Compound, Space group, System, Functional, Result
CdIn2Se4, I-42m, -, r²SCAN+rVV10, formation energy from the elements -0.71 eV/atom
Fe2MoAl, Fm-3m, -, r²SCAN, formation energy from the elements -0.11 eV/atom
Li2ZnGeO4, Pc, -, r²SCAN+rVV10, lowest zone-centre optical mode frequency 115 cm-1; highest phonon frequency at Γ with the non-analytical term correction 818 cm-1
Sr3Ga2O6, I4/mmm, -, "HSE06, of the electrons alone, at long wavelengths", birefringence Δn 0.060; refractive index n 1.887
AgInTeSe, I212121, "temperature: 600, bands: hse06, carriers: electrons, doping: 19", phonons at Γ and the response to a field (r²SCAN+rVV10), static relative permittivity supplied to AMSET 11.9; polar phonon effective energy ħω_eff 21 meV
CaTb2S4, I-42d, -, "r²SCAN, without spin-orbit coupling, at 300 K", DOS effective mass of electrons mde 0.62 m₀; hole DOS mass 3.00 m₀
V-phase Ti4Ni4Si7, -, -, r²SCAN, mean atomic volume 12.8 Å^3/atom
Y2Co3Ga9, Cmcm, -, "r²SCAN, with independent particles", "film k at 365 nm 3.15; n (film, λ = 365 nm) 3.02"
Y3S4, Cmmm, -, r²SCAN, incompressibility 68 GPa
C49 HfSi2, Cmcm, (131) surface, GGA-PBEsol, γ_surf 1.75 J/m²
InAl2N3, Cmc21, -, GGA-PBEsol, crystal density 4.91 g cm⁻³
SbTe2, P-3m1, -, r²SCAN, "vF (rms) 10.69 10⁵ m/s; ħω_p,a 6.95 eV; ωp (E ∥ b) 6.95 eV; plasma energy along the c direction 8.13 eV"
Li2SnSeS2, Cmc21, "temperature: 300, mass of: Li, mass: 107.9", "Boltzmann equation in r²SCAN+rVV10, with Li's mass set to 107.9", "κl,avg (300 K, BTE, r2SCAN, mass of one element modified) 2.70 W/(m·K); lattice thermal conductivity along the most conductive direction at 300 K (BTE, r2SCAN, atomic mass of one element changed) 2.91 W/(m·K); lattice thermal conductivity along the least conductive direction at 300 K (BTE, r2SCAN, one element's atomic mass modified) 2.59 W/(m·K); r2SCAN-BTE phonon thermal conductivity anisotropy factor (highest/lowest direction) at 300 K after changing the atomic mass of one element 1.12; κ_lat (avg., isotopically pure, 300 K, r2SCAN-BTE, mass of one element modified) 2.79 W/(m·K); mean relative phonon linewidth at 300 K (BTE, r2SCAN, one element's mass changed) 2.30 %"
ScNiSn, Pnma, -, r²SCAN, "r2SCAN plasma frequency 3.62 eV; r2SCAN resistivity of a square wire of width 8 nm at 300 K 37.5 micro-ohm cm; phonon-limited resistivity at 77 K from the Ziman formula (r2SCAN) 5.71 micro-ohm cm; r2SCAN Drude scattering time τ at 300 K 11.7 fs; relative temperature coefficient of the electron-phonon resistivity, d(ln ρ)/dT, at 300 K 0.355 % per K; resistivity anisotropy ρ_max/ρ_min (r2SCAN) 1.79"
CsCuCdS2(010) surface, Cmme, -, r²SCAN, ionisation energy 2.51 eV
Hf3Zr, P63/mmc, -, r²SCAN, rigidity modulus 56 GPa; tensile modulus 143 GPa
MnAl2O4 spinel, Fd-3m, -, r²SCAN+U, magnetic moment per atom 0.00 μB/atom
YSc3O6, Ia-3, -, r²SCAN, rigidity modulus 79 GPa; tensile modulus 207 GPa
zinc-blende ZnPo, -, -, HSE, calculated minimum direct band gap 0.54 eV
Rb2GeSe3(20-1) surface, C2/m, -, r²SCAN+rVV10, γ_surf 0.26 J/m²
ScZrN2, R-3m, -, "Meep, on r²SCAN", dense L/S contrast of the mask 99.8 %; best focus (BF) difference between two pitches on the photomask 11.4 nm
Sc3Ni2Ga9, Immm, -, "r²SCAN, from the optical spectrum", free-carrier plasma frequency ωp 3.77 eV
orthorhombic ZnSnN2, Pna21, -, "AMSET without the carriers' screening of phonons (r²SCAN's bands fitted to HSE06's, with spin-orbit coupling)", "μh (AMSET, 600 K) 11 cm²/Vs; maximum p-type power factor at 600 K from AMSET 17.6 μW/(cm K²); p-type Seebeck coefficient S (10¹⁹ cm⁻³, 600 K, AMSET) 475 μV K⁻¹; ZT_max (p-type, T = 600 K, κph assumed) 0.65; μh (AMSET, 600 K, second-best axis) 10 cm²/Vs; Fröhlich scattering rate for holes in the pristine material at 600 K 103.6 per ps"
YZr4Ru5, P4/mmm, -, anisotropic Eliashberg theory in r²SCAN, "anisotropic Eliashberg Tc with the r2SCAN functional (incl. SOC correction, if any) 0.0 K"
alpha-MoSi2, I4/mmm, -, r²SCAN, current spin polarisation (positive for majority spin) 0.00 %; smallest principal value of the plasma frequency tensor 2.15 eV; largest principal plasma frequency 2.64 eV; electron mean free path–resistivity product λρ_0 58.8 10⁻¹⁶ Ω m²; ρ0λ along the optimal transport axis 50.1 10⁻¹⁶ Ω m²; ρ × λ (worst-case axis) 64.4 10⁻¹⁶ Ω m²
CaAcZn2, Fm-3m, -, GGA-PBEsol, crystal density 6.29 g cm⁻³; E_hull (compound itself excluded from the hull) -15 meV/atom; DOS(EF) 0.63 per eV per atom
Zr6ZnBi2, P-62m, -, r²SCAN+rVV10, crystal density 8.45 g cm⁻³; E_hull (compound itself excluded from the hull) -39 meV/atom; atomisation energy per atom 5.17 eV/atom; DOS(EF) 0.45 per eV per atom
Ca2Ni3O8, C2/m, -, r²SCAN, percentage of the positive CTE contribution offset by negative-Grüneisen modes at 300 K (r2SCAN) 2 %; r2SCAN full-QHA average linear CTE at 300 K 6.3 10⁻⁶/K
Bi2SnSe4, R-3m, -, "HSE06 with spin-orbit coupling, spins along c", "E_inv (HSE06, negative for inverted bands) -0.03 eV; energy gap Eg from HSE06 with spin-orbit interaction 0.03 eV"
A15 Mo3Sn, Pm-3n, -, GGA-PBEsol, formation energy from the elements 0.02 eV/atom
LiGd4CuO8, Cmmm, -, HSE, calculated minimum direct band gap 2.33 eV; calculated Eg (with SOC) 1.92 eV
Li4BeCl6, Cc, -, r²SCAN+rVV10, incompressibility 23 GPa